Crystal & Symmetry & Case & lab value & Functional & Remark & Result \\
\hline
cubic Fe2MgO4 & Fd-3m & - & ordered moment = 3.89 μB (spinel, for Fe, Fe3+ on tetrahedral A site, 14 mol% Mg on A sites, neutron diffraction) & PBE & not the ground state; doubtful & average DOS within approximately ±0.4 eV of the Fermi level 0.456 states/eV per atom; maximum spin magnetic moment on a single atom 3.824 μB \\
orthorhombic MoSn3Se8 & Pmm2 & - & - & vdW-DF-cx & doubtful & average DOS within approximately ±0.4 eV of the Fermi level 0.401 states/eV per atom \\
orthorhombic CrMoO4 & Cmm2 & uniaxial strain ∥ [100]: -1% & - & PBE & - & average DOS within approximately ±0.4 eV of the Fermi level 0.287 states/eV per atom; maximum spin magnetic moment on a single atom 2.546 μB; E_strained − E_unstrained 1.650 meV atom⁻¹; σ_uniaxial (tensile > 0) -4.654 GPa \\
cubic AlCo2W & Fm-3m & FM & - & LDA & doubtful & average DOS within approximately ±0.4 eV of the Fermi level 1.067 states/eV per atom; electron spin polarization in an energy window around EF -21.02 % \\